Calculated properties

Formula	Symmetry	Theory	Transverse sound velocity vt of the polycrystalline aggregate [km/s]	θD from elastic constants [K]
Co2NiPtB4	No. 8	PBEsol	3.270	536.7
Sr3CoRh2Ir3Ge6	No. 22	MACE-MPA-0 (machine-learned potential)	2.295	282.1